DFT results

According to HISS, the N_O defect in amorphous InGaZnO$_{4}$ with a low mass density of 5.24 g cm⁻³ (on a fourfold-coordinated O site with Zn (2.02, 2.04 Å) and In (2.22, 2.23 Å) neighbors in the defect-free host) (remark: a learned potential made the glass; not checked against measurements, and a related check on crystals missed; a single hole may be bound too weakly; one site in one model; includes a lasting rearrangement of the glass) has a transition level ε(+1/0) measured down from the CBM of 1.56 eV and a transition level ε(+1/0) measured from the VBM of 1.97 eV.

At the r²SCAN+rVV10 on rescaled rev-vdW-DF2 geometries level, Cl/Cu(110) (1.8 chlorine atoms per square nanometre, energetically most favourable site) (remark: the same calculation in rev-vdW-DF2 missed its lab check on pure metals) shows an adsorption energy (Cl taken from gaseous HCl minus ½ H2, negative if exothermic) of -1.52 eV.